First-principles data

According to PET-OMAD-S (machine-learned potential), Hf4Al2Si3Ge (Cm) has an energy of formation of -0.7 eV per atom.
At the LDA level, In3GaAlN5 (Cm) shows an energy of formation of -0.6 eV per atom.
At the r2SCAN-L level, TiSe3 (P21/m) (remark: doubtful: it includes the strain energy of another functional's geometry) shows an energy of formation of -0.9 eV per atom.
At the LDA level, TiSi2C3 (Pmm2) (remark: doubtful: it includes the strain energy of another functional's geometry) shows an energy of formation of -0.1 eV per atom.
According to MACE-MPA-0 (machine-learned potential), MgAgInSi (Cm) has an energy of formation of 0.1 eV per atom.
According to r2SCAN+D3(BJ), HfZr2S3Se3 (P3m1) has an energy of formation of -1.7 eV per atom.
According to SevenNet-l3i5 (machine-learned potential), LaAuSe2 (Pnnm) has an energy of formation of -1.3 eV per atom.
At the PBEsol level, LaZrTaO6 (P-31c) shows an energy of formation of -3.3 eV per atom.